First-principles data

free-standing (110) slab of monoclinic (P21/c) HfO2 with 8 cation layers, 2 F in place of one O, substitution density 2 per 38 Å² on each surface
functional: one-shot HSE06 on r2SCAN+rVV10 orbitals and geometries
remark: this method missed its lab check; the k-mesh can miss a band edge
IE from the bulk valence band edge (two-face mean): 10.57 eV